Simulation summary

Formula; Symmetry; Theory; Result
Ti5B2Bi; #140; DFT-r2SCAN; "Ti 3d orbital occupancy per atom 2.9; mean energy of the filled titanium 3d states measured from the Fermi level -1.50 eV; B 2p orbital occupancy per atom 2.7; mean energy of the filled boron 2p states measured from the Fermi level -2.83 eV; Bi 6s orbital occupancy per atom 1.6; mean energy of the filled bismuth 6s states measured from the Fermi level -12.05 eV"
K2AuH3; C2/c; DFT-r2SCAN; "K 3p orbital occupancy per atom 6.0; occupied K 3p band centre relative to the VBM -14.12 eV; Au 5d orbital occupancy per atom 9.7; occupied Au 5d band centre relative to the VBM -3.40 eV; H 1s orbital occupancy per atom 1.4; occupied H 1s band centre relative to the VBM -3.04 eV"
BiCrO3; Pnma; r2SCAN+U; "Bi 6s orbital occupancy per atom 1.8; occupied Bi 6s band centre relative to the VBM -8.87 eV; Bi 6p orbital occupancy per atom 1.3; occupied Bi 6p band centre relative to the VBM -4.60 eV; Cr 3d orbital occupancy per atom 4.1; occupied Cr 3d band centre relative to the VBM -2.58 eV"
LiCeGe2; Pnma; DFT-r2SCAN; "Ge 4p orbital occupancy per atom 3.0; mean energy of the filled germanium 4p states measured from the Fermi level -2.77 eV"
La4SbP2; #63; r2SCAN+rVV10; "La 5d orbital occupancy per atom 2.1; La 4f orbital occupancy per atom 0.1; mean energy of the filled lanthanum 4f states measured from the Fermi level -2.03 eV; Sb 5s orbital occupancy per atom 1.5; mean energy of the filled antimony 5s states measured from the Fermi level -9.15 eV; Sb 5p orbital occupancy per atom 3.8"
Ba8PdAu2N; Cmmm; DFT-r2SCAN; "N 2p orbital occupancy per atom 4.8; mean energy of the filled nitrogen 2p states measured from the Fermi level -1.96 eV"
Sn2La5Sb; #140; DFT-r2SCAN; "La 5d orbital occupancy per atom 2.2; mean energy of the filled lanthanum 5d states measured from the Fermi level -1.52 eV; La 4f orbital occupancy per atom 0.1; mean energy of the filled lanthanum 4f states measured from the Fermi level -1.22 eV; Sn 5s orbital occupancy per atom 1.3; mean energy of the filled tin 5s states measured from the Fermi level -7.06 eV"
Ga3Ir4Ti; #51; DFT-r2SCAN; "Ga 4p orbital occupancy per atom 2.3; mean energy of the filled gallium 4p states measured from the Fermi level -5.13 eV"
NpSc3Cs4Se8; #166; r2SCAN+rVV10; "Se 4p orbital occupancy per atom 4.9; occupied Se 4p band centre relative to the VBM -2.95 eV"
Fe4YbSb12 skutterudite; -; DFT-r2SCAN; "Yb 5d orbital occupancy per atom 1.9; Yb 4f orbital occupancy per atom 13.8; mean energy of the filled ytterbium 4f states measured from the Fermi level -0.37 eV; Fe 3d orbital occupancy per atom 7.0; mean energy of the filled iron 3d states measured from the Fermi level -1.79 eV; Sb 5s orbital occupancy per atom 1.7"
YPtZn4; Cmcm; DFT-r2SCAN; "Y 4d orbital occupancy per atom 2.6; mean energy of the filled yttrium 4d states measured from the Fermi level -2.25 eV; Pt 5d orbital occupancy per atom 9.3; mean energy of the filled platinum 5d states measured from the Fermi level -3.53 eV; Zn 3d orbital occupancy per atom 10; mean energy of the filled zinc 3d states measured from the Fermi level -7.35 eV"
Al4Ni2Sc5; #55; DFT-r2SCAN; "Sc 3d orbital occupancy per atom 1.9; mean energy of the filled scandium 3d states measured from the Fermi level -1.86 eV; Ni 3d orbital occupancy per atom 8.9; mean energy of the filled nickel 3d states measured from the Fermi level -2.25 eV; Al 3p orbital occupancy per atom 2.5; mean energy of the filled aluminum 3p states measured from the Fermi level -2.44 eV"
complex perovskite Nb2MgCa3O9; -; DFT-r2SCAN; "Nb 4d orbital occupancy per atom 2.6; occupied Nb 4d band centre relative to the VBM -3.16 eV; O 2p orbital occupancy per atom 5.1; occupied O 2p band centre relative to the VBM -1.61 eV"
Cu2Ti3WP6O24; #1; r2SCAN+U; "P 3p orbital occupancy per atom 1.0; occupied P 3p band centre relative to the VBM -7.50 eV; O 2p orbital occupancy per atom 5.0; occupied O 2p band centre relative to the VBM -5.26 eV"
RbAg(SO4)2; P-1; DFT-r2SCAN; "Rb 4p orbital occupancy per atom 6.0; occupied Rb 4p band centre relative to the VBM -7.92 eV; Ag 4d orbital occupancy per atom 9.2; occupied Ag 4d band centre relative to the VBM -3.61 eV; S 3p orbital occupancy per atom 1.2; occupied S 3p band centre relative to the VBM -5.94 eV"
CuTi2ZrN; #123; DFT-r2SCAN; "Zr 4d orbital occupancy per atom 3.0; mean energy of the filled zirconium 4d states measured from the Fermi level -2.13 eV; Ti 3d orbital occupancy per atom 2.8; mean energy of the filled titanium 3d states measured from the Fermi level -1.75 eV; Cu 3d orbital occupancy per atom 9.6; mean energy of the filled copper 3d states measured from the Fermi level -2.98 eV"
Ni5Zn2As; I4/mmm; DFT-r2SCAN; "Ni 3d orbital occupancy per atom 8.9; mean energy of the filled nickel 3d states measured from the Fermi level -1.84 eV; Zn 3d orbital occupancy per atom 10; mean energy of the filled zinc 3d states measured from the Fermi level -7.51 eV; As 4s orbital occupancy per atom 1.7; mean energy of the filled arsenic 4s states measured from the Fermi level -12.59 eV"
GaNiV2; #71; DFT-r2SCAN; "Ga 4p orbital occupancy per atom 2.7; mean energy of the filled gallium 4p states measured from the Fermi level -3.29 eV"
Au5InGa; P4/mmm; DFT-r2SCAN; "Ga 4s orbital occupancy per atom 1.3; mean energy of the filled gallium 4s states measured from the Fermi level -7.30 eV; Ga 4p orbital occupancy per atom 2.5; mean energy of the filled gallium 4p states measured from the Fermi level -4.27 eV"
MgPdP; P-62m; DFT-r2SCAN; "Pd 4d orbital occupancy per atom 9.3; mean energy of the filled palladium 4d states measured from the Fermi level -3.76 eV; P 3p orbital occupancy per atom 4.3; mean energy of the filled phosphorus 3p states measured from the Fermi level -3.99 eV"
FeScSi; #62; DFT-r2SCAN; "Sc 3d orbital occupancy per atom 2.0; mean energy of the filled scandium 3d states measured from the Fermi level -1.97 eV; Fe 3d orbital occupancy per atom 6.8; mean energy of the filled iron 3d states measured from the Fermi level -2.49 eV; Si 3p orbital occupancy per atom 3.3; mean energy of the filled silicon 3p states measured from the Fermi level -3.04 eV"
CuPd4Ta; #12; DFT-r2SCAN; "Ta 5d orbital occupancy per atom 3.7; mean energy of the filled tantalum 5d states measured from the Fermi level -3.43 eV; Pd 4d orbital occupancy per atom 9.3; mean energy of the filled palladium 4d states measured from the Fermi level -3.32 eV; Cu 3d orbital occupancy per atom 9.7; mean energy of the filled copper 3d states measured from the Fermi level -2.70 eV"
PdCoYSi2; #119; DFT-r2SCAN; "Y 4d orbital occupancy per atom 2.2; mean energy of the filled yttrium 4d states measured from the Fermi level -2.73 eV; Co 3d orbital occupancy per atom 7.9; mean energy of the filled cobalt 3d states measured from the Fermi level -2.20 eV; Pd 4d orbital occupancy per atom 9.2; mean energy of the filled palladium 4d states measured from the Fermi level -4.44 eV"
Co5ScP3; #62; DFT-r2SCAN; "Sc 3d orbital occupancy per atom 2.1; mean energy of the filled scandium 3d states measured from the Fermi level -3.00 eV; Co 3d orbital occupancy per atom 7.9; mean energy of the filled cobalt 3d states measured from the Fermi level -2.32 eV; P 3p orbital occupancy per atom 3.8; mean energy of the filled phosphorus 3p states measured from the Fermi level -5.57 eV"